{"compound": "bare TiN(100) surface relative to an amorphous Si3N4 surface with NH2 and NH densities of 4.3 and 4.3 nm⁻²", "system": "initial uptake of (1-ethyl-1,4-cyclohexadiene)(ethylbenzene)ruthenium after the inhibitor acetylacetone (enol) (100 Pa; a layer with a one-molecule gap in each cell wherever it stays), precursor at 10 Pa", "method": "transition-state theory on r²SCAN+rVV10 (no better than guessing on published processes)", "remark": "this method missed its lab check on sticking probabilities; first steps on ideal surfaces, not a film's selectivity; one patch of a glass that a learned potential made; the limits are for a further step that takes 1 s or no time; the slab has a lower form; this approach missed its lab check on selectivity; uptake on Si3N4 is rough; uptake on TiN(100) is rough", "lower limit of log10(uptake rate on TiN(100) / uptake rate on Si3N4) at 150 °C": -9.2, "upper limit of lg(R_TiN(100)/R_Si3N4) at T = 150 °C": -6.9}